DFT results

crystal & symmetry & functional & result \\
\hline
Ba4Au3Ge & Pmm2 & r2SCAN meta-GGA & volume 33.7 Å³ per atom \\
Mg$_2$HfTaN$_4$ & P2/m, #10 & r2SCAN meta-GGA & interband ε2 (3 eV) 0.52; interband ε2 (5 eV) 2.9 \\